Calculated properties

| crystal | symmetry | functional | result |
|---|---|---|---|
| K₂SnSe₃ | P1̄, No. 2 | r2SCAN+rVV10 | K RMS displacement per axis at 0 K 0.070 Å; Sn RMS displacement per axis at 0 K 0.042 Å; Se RMS displacement per axis at 0 K 0.053 Å |
| NaYGeO4 | Pnma | r²SCAN | Na RMS displacement per axis at 0 K 0.064 Å; Y RMS displacement per axis at 0 K 0.035 Å; Ge RMS displacement per axis at 0 K 0.036 Å; O RMS displacement per axis at 0 K 0.058 Å |
| FeSbS | P2₁/c, No. 14 | r²SCAN | Fe RMS displacement per axis at 0 K 0.035 Å; Sb RMS displacement per axis at 0 K 0.032 Å; S RMS displacement per axis at 0 K 0.042 Å |
| Cu5Si | Cmmm | r²SCAN | Cu RMS displacement per axis at 0 K 0.043 Å; Si RMS displacement per axis at 0 K 0.051 Å |
| LiTl3F6 | Fm-3m | r²SCAN | Li RMS displacement per axis at 0 K 0.097 Å; Tl RMS displacement per axis at 0 K 0.043 Å; F RMS displacement per axis at 0 K 0.079 Å |
| Ba₂Sc₂O₅ | Ima2, No. 46 | r²SCAN | Ba RMS displacement per axis at 0 K 0.036 Å; Sc RMS displacement per axis at 0 K 0.042 Å; O RMS displacement per axis at 0 K 0.061 Å |
| Mg3SnTe4 | P2/c | r2SCAN+rVV10 | Mg RMS displacement per axis at 0 K 0.069 Å; Sn RMS displacement per axis at 0 K 0.044 Å; Te RMS displacement per axis at 0 K 0.042 Å |
| ScSeS | C2/m, No. 12 | r²SCAN | Sc RMS displacement per axis at 0 K 0.048 Å; Se RMS displacement per axis at 0 K 0.046 Å; S RMS displacement per axis at 0 K 0.051 Å |
| LaAu2Si2 | I4/mmm | r²SCAN | La RMS displacement per axis at 0 K 0.035 Å; Au RMS displacement per axis at 0 K 0.037 Å; Si RMS displacement per axis at 0 K 0.051 Å |
| TlCdCl₃ (thallium cadmium trichloride) | Pnma, No. 62 | r2SCAN+rVV10 | Tl RMS displacement per axis at 0 K 0.047 Å; Cd RMS displacement per axis at 0 K 0.046 Å; Cl RMS displacement per axis at 0 K 0.062 Å |
| SrAsF₅ | Pbcm, No. 57 | r²SCAN | Sr RMS displacement per axis at 0 K 0.043 Å; As RMS displacement per axis at 0 K 0.043 Å; F RMS displacement per axis at 0 K 0.072 Å |
| MgGe(PO₄)₂ | C2/m, No. 12 | r²SCAN | Mg RMS displacement per axis at 0 K 0.056 Å; Ge RMS displacement per axis at 0 K 0.033 Å; P RMS displacement per axis at 0 K 0.037 Å; O RMS displacement per axis at 0 K 0.053 Å |
| SrMg₃(CO₃)₄ | R32, No. 155 | r²SCAN | Sr RMS displacement per axis at 0 K 0.042 Å; Mg RMS displacement per axis at 0 K 0.051 Å; C RMS displacement per axis at 0 K 0.050 Å; O RMS displacement per axis at 0 K 0.060 Å |
| YAgTe₂ | P3m1, No. 156 | r2SCAN+rVV10 | Ag RMS displacement per axis at 0 K 0.052 Å; Y RMS displacement per axis at 0 K 0.045 Å; Te RMS displacement per axis at 0 K 0.041 Å |
| Ta₄Co₂N | Fd3̄m, No. 227 | r²SCAN | Ta RMS displacement per axis at 0 K 0.027 Å; Co RMS displacement per axis at 0 K 0.040 Å; N RMS displacement per axis at 0 K 0.048 Å |
| Ni₇PtSi₈ | P1̄, No. 2 | r²SCAN | Ni RMS displacement per axis at 0 K 0.040 Å; Pt RMS displacement per axis at 0 K 0.028 Å; Si RMS displacement per axis at 0 K 0.047 Å |
| PbAc₃Ga₅O₁₄ | P321, No. 150 | r²SCAN | Pb RMS displacement per axis at 0 K 0.029 Å; Ga RMS displacement per axis at 0 K 0.038 Å; Ac RMS displacement per axis at 0 K 0.031 Å; O RMS displacement per axis at 0 K 0.060 Å |
| Y₂NiB₄O₁₀ | P2₁/c, No. 14 | r2SCAN+U | Y RMS displacement per axis at 0 K 0.033 Å; Ni RMS displacement per axis at 0 K 0.037 Å; B RMS displacement per axis at 0 K 0.048 Å; O RMS displacement per axis at 0 K 0.049 Å |
| YPtAs | P63/mmc | r²SCAN | Y RMS displacement per axis at 0 K 0.041 Å; Pt RMS displacement per axis at 0 K 0.035 Å; As RMS displacement per axis at 0 K 0.040 Å |
| La₃AgGeS₇ | P6₃, No. 173 | r²SCAN | Ag RMS displacement per axis at 0 K 0.044 Å; La RMS displacement per axis at 0 K 0.037 Å; Ge RMS displacement per axis at 0 K 0.040 Å; S RMS displacement per axis at 0 K 0.052 Å |
| Ho₂HgO₄ | C2/m, No. 12 | r²SCAN | Ho RMS displacement per axis at 0 K 0.030 Å; Hg RMS displacement per axis at 0 K 0.033 Å; O RMS displacement per axis at 0 K 0.055 Å |
| Ba2GeSe4 | Ama2 | r2SCAN+rVV10 | Ba RMS displacement per axis at 0 K 0.046 Å; Ge RMS displacement per axis at 0 K 0.043 Å; Se RMS displacement per axis at 0 K 0.048 Å |
| MgScRhO₄ | Imma, No. 74 | r²SCAN | Mg RMS displacement per axis at 0 K 0.050 Å; Sc RMS displacement per axis at 0 K 0.042 Å; Rh RMS displacement per axis at 0 K 0.030 Å; O RMS displacement per axis at 0 K 0.052 Å |
| FePd₂O₆ | P3̄1m, No. 162 | r2SCAN+rVV10 | Fe RMS displacement per axis at 0 K 0.041 Å; Pd RMS displacement per axis at 0 K 0.031 Å; O RMS displacement per axis at 0 K 0.053 Å |